DFT results

When Ga2 In1 P3 (I4̄m2) (ε_biax = -1.2% in the (001) plane) is calculated with r²SCAN, the (001) out-of-plane strain is 1.091 %. We ran r²SCAN+SOC on Ge1 Sb1 Sc1 Te4 (R3m) (remark: doubtful: so small a gap may close between the k-points) and found that its calculated E_gap is 0.05 eV. We ran SevenNet-l3i5+D3(BJ) (machine-learned potential) on Al1 Lu1 O6 Y2 (R3̄) (ε_biax = +1% in the (101̄0) plane) and found that its strain energy per atom is 1.972 meV/atom and its average in-plane stress (tensile positive) is 2.593 GPa. When Cd2 Mg1 O3 S1 Zn1 (Pm) is calculated with GGA-PBEsol, the reciprocal of the direction-averaged inverse hole effective mass is 0.354 mₑ, the arithmetic mean of the Voigt and Reuss shear moduli is 24.38 GPa, the E_Hill is 67.54 GPa, the highest Γ-point phonon frequency of the simulation cell is 519.0 cm⁻¹, the E_mix (ref. MgCd₂ZnO₄ and MgCd₂ZnS₄, both Pm) is -8.682 meV/atom and the isotropic Poisson ratio (VRH) is 0.385. When rock salt AlN (-3.6% biaxial (001) strain at constant perpendicular cell length) is calculated with HSE06+BSE, the refractive index at 589 nm including excitonic effects is 2.314. When unstrained AlN (P63mc) is measured, the refractive index is 2.2. When Zn2STe (R3m) is calculated with PBE0-1/3, the calculated E_gap is 2.47 eV. As measured, ZnS0.5Te0.5 (alloy) has a band gap of 2.36 eV. We ran r²SCAN on C1 Sn9 (R3m) and found that its density ρ is 5.684 g/cc, its average distance from each atom to its closest neighbor is 2.652 Å, its unit-cell parameter a is 4.455 Å, its cell length c is 55.10 Å and its avg. 1NN shell distance (Sn site) is 2.765 Å. We ran MACE-MPA-0 (machine-learned potential) on rutile-type RuO₂ (ε_biax = +1% in the (110) plane) and found that its strain energy per atom is 2.906 meV/atom and its average in-plane stress (tensile positive) is 4.237 GPa.